DFT results

* YbNi2B2C (I4/mmm, no. 139), Ge(C), 1 in 5: AM05 density of states within about 0.4 eV of the Fermi level 0.362 states/eV per atom
* wolframite-type ScTaO4 (P2/c), Te substituting for Sc, 1 in 8: DD-r2SCANH theoretical gap between filled and empty levels 2.625 eV, net spin moment of the cell 1 μB, largest spin moment on one atom 0.269 μB
* ZrSnS3Se (Pmn21, no. 31), atomically thin sheet, 2 layers: HISS+SOC theoretical smallest direct gap 1.838 eV
* Zr2CuZn6, (0001) surface slab, about 11 Å thick (on the ordered crystal's own axes), with Mg for the outermost Zn: HSE density of states within about 0.2 eV of the Fermi level 0.616 states/eV per atom
* AgC4N3 (Ima2), Cu substituting for Ag, 1 in 4: r2SCAN+D4 substitution energy -0.60 eV
* Ti3PtC2 (P63/mmc, no. 194): HISS density of states within about 0.4 eV of the Fermi level 0.351 states/eV per atom
* Pb6S2SeTe3 (C2/m, no. 12), (010)-oriented surface, 6.6 Å film: LDA (remark: doubtful: it includes the strain energy of another functional's geometry) surface energy 0.64 J/m2
* Ca3Al2O6 (I4/mmm, no. 139): GGA-PBEsol (remark: without LO-TO splitting) highest zone-center phonon frequency 760 cm-1
* beta-WP2, Mn(W), 1 in 12: HSE12 density of states within about 0.4 eV of the Fermi level 0.107 states/eV per atom, spin polarisation near the Fermi level -14.04 %, net spin moment of the cell 1.169 μB, largest spin moment on one atom 2.365 μB
* Tl2Cu2HfS4 (C2/m, no. 12), (010)-oriented surface, 7.4 Å film: r²SCAN mean distance to the nearest neighbour 2.447 Å, distance between the film's outermost nuclei 6.534 Å, shortest distance between two atoms 2.230 Å
* ordered Sn0.5Ge0.25Si0.25 (Ama2, no. 40): PET-OMat-S (machine-learned potential) formation energy 0.14 eV/atom
* InGa2Se3 (C2/m): HSE06+D3 theoretical band gap 1.91 eV
* Ba3Pd3Cu, (001) film, about 15 Å thick (on the ordered crystal's own axes), with Rh for the outermost Pd: HSEsol+SOC theoretical band gap 0.00 eV
* Zr2TiCu, (110) surface slab, about 11 Å thick, with Mn for the outermost Cu: GGA-PBEsol mean distance to the nearest neighbour 2.732 Å, height between the outermost atoms 8.768 Å, distance from a replaced site to the nearest atom of the rest of the film 2.592 Å
* SnCo3Ge2 (P6/mmm, no. 191): LDA theoretical band gap 0.00 eV
* Lu2SbPO8 (P-42m, no. 111): GGA-PBEsol formation energy -2.65 eV/atom
* SnSi3CGe3 (Amm2): GGA-PBEsol theoretical band gap 0.00 eV
* VSb3Se8 (R-3m, no. 166): r2SCAN+D3(BJ) lattice constant a 7.587 Å, lattice constant c 18.48 Å, density 5.667 g/cm³, mean distance to the nearest neighbour 2.624 Å, mean spacing of the layers 6.161 Å
* Cu4PdO8 (F-43m): PBEsol+DMFT largest lasting moment of a d shell in the paramagnet 0.794 μB, largest instantaneous moment of a d shell 1.690 μB, mass enhancement of the quasiparticles 1.543
* Nb3WMo2 (Cm, no. 8), (010)-oriented surface, 6.4 Å film: r²SCAN surface energy 3.29 J/m2
* FeCoNi4 (Pmm2, no. 25), Ni(Fe) (q = 0), 36-atom cell: GGA-PBEsol density of states within about 0.4 eV of the Fermi level 1.148 states/eV per atom, spin polarisation near the Fermi level -58.61 %, net spin moment of the cell 39.17 μB, largest spin moment on one atom 2.704 μB
* V2Pt3 (I4/mmm), (110) surface, 5.7 Å film: r²SCAN density of states within about 0.2 eV of the Fermi level 1.098 states/eV per atom
* Nb3W4 (R3, no. 146): r²SCAN density of states within about 0.4 eV of the Fermi level 0.593 states/eV per atom
* KScTl2I6 (R3), neutral Cu interstitial, 30-atom cell: r²SCAN largest shift of a host atom 2.158 Å
* RuRh3Co2 (P3m1, no. 156), (11-20)-oriented surface, 6.6 Å film: r²SCAN mean distance to the nearest neighbour 2.490 Å, distance between the film's outermost nuclei 5.240 Å, shortest distance between two atoms 2.382 Å
* Nb5Fe (Cmmm, no. 65): r²SCAN theoretical band gap 0.00 eV
* Fr2ScInBr6 (Fm-3m, no. 225), Zn(In), 1 in 4: GGA-PBEsol (remark: doubtful) substitution energy 1.29 eV
* Fr2Te3 (Cmc21): HSE volume 49.6 Å³/atom
* ordered ZrSb0.5P0.5 (P63/mmc, no. 194), Hf(Zr), 1 in 16: r2SCAN-L density of states within about 0.4 eV of the Fermi level 0.319 states/eV per atom
* ordered In0.6Al0.2Ga0.2P (Pm, no. 6): GGA-PBEsol mean electron effective mass 0.11 m_e
* PrCuSb2 (P4/nmm, no. 129): HSE theoretical band gap 0.00 eV
* Tl2GeF6 (P-3m1, no. 164), (11-20)-oriented surface, 11.6 Å film: N12 electron affinity 2.72 eV